Simulation summary

Q: What does r2SCAN give for the (0001) surface of SrPd2Ag3 (P6/mmm)?
A: The ΔE_ads(OH) at the r²SCAN level is -0.70 eV, the ΔE_ads(OOH) at the r²SCAN level is 2.68 eV and the r2SCAN adsorption energy difference (OH minus OOH) is -3.38 eV.

Task: estimate the r2SCAN result for Lu2Co3Al (R-3m).
Answer: cell volume per atom 15.7 Å^3/atom

Q: What does r2SCAN+rVV10 give for Gd5Bi3 (#193)?
A: The mean E_vac for a set of vacancies is 1.06 eV.

Task: estimate the r2SCANh result for Mg15Sn16GeP32 (#82).
Answer: formation enthalpy -0.38 eV per atom

Task: estimate the r2SCAN result for Sr4Ca11AgO16 (#139).
Answer: ρ 4.09 g/cc, energy relative to competing phases 69 meV atom⁻¹ and cohesive energy of the solid 5.36 eV per atom

Q: What does HSE06 give for Mg5VO6 (C2/m)?
A: The largest atom-resolved magnetic moment is 2.23 Bohr magnetons, the magnetization is 0.00 T and the energy by which FM order is favored over the best competing order is -4 meV per magnetic atom.

Task: estimate the r2SCAN result for TbNiGe2 (#63) (remark: 4f moments left out).
Answer: net magnetization 0.00 μB per atom

Q: What does r2SCAN give for Hf6C5N (#12)?
A: The ρ is 12.83 g/cc, the energy relative to competing phases is -2 meV atom⁻¹, the cohesive energy of the solid is 8.02 eV per atom and the DOS(E_F) is 0.13 per eV per atom.